According to r2SCAN+rVV10, an N atom (bonded to 2 C and Ta, and to Si of the surface) of intact adsorbed Ta(NMe2)5 on silicon (100) surface in the 2×1 reconstruction with one fluorine atom bonded to each dimer atom (adsorption density 0.85 nm⁻²) (remark: at best metastable, as a reacted form is lower) has a distance from N to its nearest bonded C neighbour of 1.47 Å, a N-C bond length (max) of 1.49 Å, a N-Ta bond distance of 2.38 Å, an adsorbate–substrate bond distance d(N–Si) of 1.88 Å and a height relative to the topmost heavy atom of the surface before adsorption of 0.3 Å.

At the r2SCAN+rVV10 level, an N atom (bonded to 2 C and Mo, and to Hf of the surface) of intact adsorbed Mo(NMe2)4 on amorphous HfO₂ with a surface OH density of 6.7 nm⁻² (adsorption density 0.84 nm⁻²) (remark: one small patch, and a learned potential made the glass; a lower magnetic state wasn't used; at best metastable, as a reacted form is lower) shows a distance from N to its nearest bonded C neighbour of 1.47 Å, a N-C bond length (max) of 1.48 Å, a N-Mo bond distance of 2.22 Å, an adsorbate–substrate bond distance d(N–Hf) of 2.38 Å and a height relative to the topmost heavy atom of the surface before adsorption of -0.8 Å.